First-principles data

According to r2SCAN, Cl substituting for O in LaVO4 (I41/a) (3.12% Cl) has a net spin moment of the cell of 1 μB and a largest spin moment on one atom of 0.743 μB. At the PBEsol level, a neutral vacant barium site (site 2 of 5) in Ba₃Ge₄ (Cmmm, No. 65) (Ba-rich limit, 28-atom supercell) shows a defect formation energy of 2.9 eV.